First-principles data

We ran r²SCAN on WAl [Fd-3m, #227] and found that its interband ε2 at 3 eV is 14 and its interband ε2 at 5 eV is 14.
When Ba2Ag4ZnGa3 [P-4m2] is calculated with r²SCAN, the interband ε2 at 0.5 eV is 63, the interband ε2 at 0.75 eV is 42, the interband ε2 at 1 eV is 35, the interband ε2 at 1.25 eV is 29, the interband ε2 at 1.5 eV is 29 and the interband ε2 at 2 eV is 15.
When Sc2Pt4AlSi3 [P-4m2] is calculated with r²SCAN, the interband ε2 at 3 eV is 12 and the interband ε2 at 5 eV is 7.7.
We ran r²SCAN on MoRhPd2 [P4mm, #99] and found that its interband ε2 at 3 eV is 20 and its interband ε2 at 5 eV is 6.8.
We ran r²SCAN on LaCu2AlSi [P4/nmm, #129] and found that its interband ε2 at 3 eV is 13 and its interband ε2 at 5 eV is 9.2.
When RhIrCuSi [F-43m, #216] is calculated with r²SCAN, the interband ε2 at 3 eV is 10 and the interband ε2 at 5 eV is 6.6.
When SrHfPt [P4/nmm, #129] is calculated with r²SCAN, the interband ε2 at 0.5 eV is 27, the interband ε2 at 0.75 eV is 13, the interband ε2 at 1 eV is 11, the interband ε2 at 1.25 eV is 8.0, the interband ε2 at 1.5 eV is 8.8 and the interband ε2 at 2 eV is 18.
When La3Au7Si4 [C2/m, #12] is calculated with r²SCAN, the interband ε2 at 3 eV is 12 and the interband ε2 at 5 eV is 7.4.
We ran r²SCAN on ScZr4Zn5 [P4/mmm, #123] and found that its interband ε2 at 0.5 eV is 37, its interband ε2 at 0.75 eV is 41, its interband ε2 at 1 eV is 25, its interband ε2 at 1.25 eV is 24, its interband ε2 at 1.5 eV is 23 and its interband ε2 at 2 eV is 26.
We ran r²SCAN on La2RhIrAs2O2 [P-4m2] and found that its interband ε2 at 0.5 eV is 7.1, its interband ε2 at 0.75 eV is 5.8, its interband ε2 at 1 eV is 6.3, its interband ε2 at 1.25 eV is 6.0, its interband ε2 at 1.5 eV is 5.6 and its interband ε2 at 2 eV is 5.1.
When YRhIn4 [Cmcm, #63] is calculated with r²SCAN, the interband ε2 at 0.5 eV is 57, the interband ε2 at 0.75 eV is 40, the interband ε2 at 1 eV is 31, the interband ε2 at 1.25 eV is 31, the interband ε2 at 1.5 eV is 29 and the interband ε2 at 2 eV is 23.
We ran r²SCAN on IrPt4Zn5 [P4/mmm, #123] and found that its interband ε2 at 3 eV is 11 and its interband ε2 at 5 eV is 6.5.
When NaSi6 [Cmcm] is calculated with r²SCAN, the interband ε2 at 3 eV is 15 and the interband ε2 at 5 eV is 13.
We ran r²SCAN on η-W3Ni3C and found that its interband ε2 at 0.5 eV is 129, its interband ε2 at 0.75 eV is 57, its interband ε2 at 1 eV is 52, its interband ε2 at 1.25 eV is 43, its interband ε2 at 1.5 eV is 46 and its interband ε2 at 2 eV is 29.
When WIrZn [P4/nmm, #129] is calculated with r²SCAN, the interband ε2 at 0.5 eV is 33, the interband ε2 at 0.75 eV is 22, the interband ε2 at 1 eV is 23, the interband ε2 at 1.25 eV is 27, the interband ε2 at 1.5 eV is 33 and the interband ε2 at 2 eV is 27.
When YMgAgGa [F-43m, #216] is calculated with r²SCAN, the interband ε2 at 3 eV is 16 and the interband ε2 at 5 eV is 5.3.
We ran r²SCAN on Ti6BeSb2 [P-62m, #189] and found that its interband ε2 at 0.5 eV is 36, its interband ε2 at 0.75 eV is 46, its interband ε2 at 1 eV is 39, its interband ε2 at 1.25 eV is 28, its interband ε2 at 1.5 eV is 28 and its interband ε2 at 2 eV is 19.
We ran r²SCAN on Mo4InAlC2 [P-6m2] and found that its interband ε2 at 0.5 eV is 34, its interband ε2 at 0.75 eV is 22, its interband ε2 at 1 eV is 21, its interband ε2 at 1.25 eV is 28, its interband ε2 at 1.5 eV is 33 and its interband ε2 at 2 eV is 11.
We ran r²SCAN on Na2RhP2 [P4/mbm, #127] and found that its interband ε2 at 3 eV is 6.3 and its interband ε2 at 5 eV is 6.9.
We ran r²SCAN on Zr3Ir2Zn [Pmma, #51] and found that its interband ε2 at 0.5 eV is 39, its interband ε2 at 0.75 eV is 32, its interband ε2 at 1 eV is 33, its interband ε2 at 1.25 eV is 35, its interband ε2 at 1.5 eV is 35 and its interband ε2 at 2 eV is 26.
When SrLa7 [Fm-3m, #225] is calculated with r²SCAN, the interband ε2 at 3 eV is 6.3 and the interband ε2 at 5 eV is 2.4.
When Ni2IrSb6 [P-31m, #162] is calculated with r²SCAN, the interband ε2 at 3 eV is 21 and the interband ε2 at 5 eV is 7.4.
When SrEuAg2S2F2 [P4mm, #99] is calculated with r²SCAN, the interband ε2 at 3 eV is 1.1 and the interband ε2 at 5 eV is 4.5.
We ran r2SCAN+rVV10 on Sn2SeS [R-3m, #166] and found that its interband ε2 at 3 eV is 20 and its interband ε2 at 5 eV is 5.1.
When ScCo2CP [Cmcm, #63] is calculated with r²SCAN, the interband ε2 at 0.5 eV is 47, the interband ε2 at 0.75 eV is 39, the interband ε2 at 1 eV is 27, the interband ε2 at 1.25 eV is 23, the interband ε2 at 1.5 eV is 21 and the interband ε2 at 2 eV is 21.
When PrAgAl2 [R-3m, #166] is calculated with r²SCAN, the interband ε2 at 3 eV is 16 and the interband ε2 at 5 eV is 7.1.
When Ni8Al2As [Immm, #71] is calculated with r²SCAN, the interband ε2 at 0.5 eV is 82, the interband ε2 at 0.75 eV is 49, the interband ε2 at 1 eV is 43, the interband ε2 at 1.25 eV is 35, the interband ε2 at 1.5 eV is 25 and the interband ε2 at 2 eV is 17.
When CrMnRuSi [F-43m, #216] is calculated with r²SCAN, the interband ε2 at 0.5 eV is 31, the interband ε2 at 0.75 eV is 5.7, the interband ε2 at 1 eV is 5.4, the interband ε2 at 1.25 eV is 16, the interband ε2 at 1.5 eV is 17 and the interband ε2 at 2 eV is 20.
We ran r²SCAN on Nb5Al3 [I4/mcm, #140] and found that its interband ε2 at 3 eV is 17 and its interband ε2 at 5 eV is 7.7.
When Sc2ZrIr3 [P4/mmm, #123] is calculated with r²SCAN, the interband ε2 at 0.5 eV is 37, the interband ε2 at 0.75 eV is 39, the interband ε2 at 1 eV is 37, the interband ε2 at 1.25 eV is 32, the interband ε2 at 1.5 eV is 29 and the interband ε2 at 2 eV is 16.
We ran r²SCAN on Nb2PtZn3 [P63/mmc, #194] and found that its interband ε2 at 0.5 eV is 77, its interband ε2 at 0.75 eV is 63, its interband ε2 at 1 eV is 48, its interband ε2 at 1.25 eV is 42, its interband ε2 at 1.5 eV is 30 and its interband ε2 at 2 eV is 21.
When Nb6NiGa2 [P-62m, #189] is calculated with r²SCAN, the interband ε2 at 0.5 eV is 57, the interband ε2 at 0.75 eV is 54, the interband ε2 at 1 eV is 46, the interband ε2 at 1.25 eV is 43, the interband ε2 at 1.5 eV is 36 and the interband ε2 at 2 eV is 29.